Calculated properties

formula	case	theory	remark	result
otherwise H-covered 3C-SiC(001)-2×1	reaction SiH2(g) → SiH2* (addition to dangling bonds; one Si atom bonds to the bare site) at a bare Si atom, a neighbouring Si bears H, 1.52 nm² cell	r2SCAN+rVV10	a structure isn't fully relaxed	ΔE_ZPE of the product state, referenced to the separated reactants 0.12 eV
GaN (0001) slab carrying 0.75 Cl per top Ga	etch step *GaCl2 + *N + HF(g) + H2O(g) → *GaCl2-F + *N-H + H2O(g), where F is shared with Ga (HF splitting its H-F bond over GaCl2 and N, with H2O as the proton's relay), periodic surface cell, 1.05 nm² in area	r2SCAN+rVV10	other bonds change too; the polar slab has an unscreened field; the product isn't quite the equation's	zero-point vibrational energy correction to the overall reaction energy, separated reactants to separated products 0.13 eV
MgSiO₃ in non-crystalline form	reaction Si-O + HCl → Si-Cl + H-O of one molecule with one Si-O bond, one representative site: d(Si–O) = 1.73 Å, attacked Si neighbors 4 O, leaving O neighbors 2 Si + 1 Mg, ∠Si–O–X = 120°, 132° from this bond	r2SCAN+rVV10	a learned potential made the glass; other bonds change too; the molecule falls apart with no barrier	zero-point energy correction to the reaction energy (relative to the free gas and the empty glass) 0.16 eV
Si₀.₅Ge₀.₅(100) 2×1 with a single F bonded to each dimer atom	etch step (*Ge)(*GeF)(*Si)SiF + F(g) → (*GeF)(*Si)SiF2 + *Ge• (F• breaking the Si-Ge back bond, from the Si side), Si site, starting bonds (Å): F 1.59, Si 2.36, Ge 2.39, Ge 2.47, cell 1.22 nm²	r2SCAN+rVV10	its electronic state is in doubt; one random arrangement of the alloy	zero-point contribution to the reaction energy, referenced to the separated reactants and taken to the product 0.06 eV
(111) surface of palladium carrying 3.8 Cl per nm² on the terrace	etch step *PdCl + *Cl → PdCl2(g) (the Pd is an adatom, and takes Cl from the terrace), periodic surface cell, 1.05 nm² in area	r2SCAN+rVV10	r2SCAN+rVV10's magnetism here may be an artefact; the open-shell product is less sure	ZPE correction to ΔEr to the separated products -0.02 eV
clean (110) surface of W	reaction ZnEt* → Zn* + Et* (further dissociation; following ZnEt2 → ZnEt* + Et*; the grafted Zn is bonded to three W of the surface), slab model with a 1.13 nm² lateral cell	r2SCAN+rVV10	-	ZPE correction to the reaction energy -0.04 eV
adsorbate-free m-WO₃(001)	etch step ClF3(g) → ClF (on 1 O) + 2 F (each on 1 W) (ClF3 breaking its Cl-F bond), periodic surface cell, 1.08 nm² in area	r2SCAN+rVV10	-	zero-point contribution to the reaction energy, referenced to the separated reactants and taken to the product 0.04 eV
NH₂/NH-terminated β-Si₃N₄(0001) (6.0 and 6.0 nm⁻², respectively)	etch step (*N)SiF3 + HCl(g) + H2O(g) → *NH + H2O(g) + SiClF3(g) (HCl breaking the last Si-N back bond, with H2O as the proton's relay; once the site has reacted with 2 HF; the site also has a dative bond), periodic surface cell, 1.50 nm² in area	r2SCAN+rVV10	other bonds change too; the reference surface relaxed to a lower form	zero-point vibrational energy correction to the overall reaction energy, separated reactants to separated products 0.13 eV
otherwise H-covered Ge(001) with a (2×1) reconstruction	reaction SiH2CH3* + H* → SiH2* + CH4(g) (elimination from an adsorbed fragment; the group's CH3 leaves with the other site's H) at neighbouring atoms of two dimers in one row (Ge-SiH2CH3 and Ge-H), slab model with a 2.56 nm² lateral cell	r2SCAN+rVV10	a state with two lone dangling bonds may have a lower, spin-polarized form; its electronic state is in doubt; other bonds change too; the path's product lies well above the lowest	ZPE correction to the reaction energy, with separated products as the final state 0.03 eV
amorphous GeSe	reaction Ge-Ge + HCl → Ge-Cl + H-Ge of one molecule with one Ge-Ge bond, at one 2.6 Å bond picked for a low transition state, with the attacked Ge bonded to 3 Se and 1 Ge, and the leaving Ge to 2 Se and 1 Ge at angles of 92° and 93° to the bond	r2SCAN+rVV10	a learned potential made the glass; the attacked bond doesn't fully break	zero-point energy correction to the reaction energy (relative to the free gas and the empty glass) 0.05 eV
hydroxylated β-Ga2O3(010), with 5.8 terminal OH and 5.8 bridging OH per nm²	reaction O-Sn(iPr)(NMe2)2* + H2O → O-Sn(iPr)(NMe2)(OH)* + HNMe2 (co-reactant's ligand exchange; following O-H* + Sn(iPr)(NMe2)3 → O-Sn(iPr)(NMe2)2* + HNMe2; the grafted Sn is bonded to one O and two OH of the surface), 1.37 nm² cell	r2SCAN+rVV10	other bonds change too; the reference surface relaxed to a lower form	zero-point vibrational energy (ZPVE) correction to the reaction energy between separated reactants and separated products 0.12 eV
amorphous InGaZnO4 with 6.9 OH per nm²	reaction OH* + aniline → NHPh* + H2O (surface group's replacement), 1.16 nm² cell	r2SCAN+rVV10	one patch of a glass that a learned potential made; other bonds change too	change in zero-point energy from isolated reactants to isolated products -0.05 eV
amorphous HfSiO4	reaction Hf-O + CH3OH → Hf-OCH3 + H-O of one molecule with one Hf-O bond, at one 1.98 Å bond picked for a low transition state, with the attacked Hf bonded to 6 O, and the leaving O to 1 Si and 1 Hf at an angle of 142° to the bond	r2SCAN+rVV10	a learned potential made the glass; other bonds change too; the attacked bond doesn't fully break	zero-point energy correction to the reaction energy (relative to the free gas and the empty glass) 0.09 eV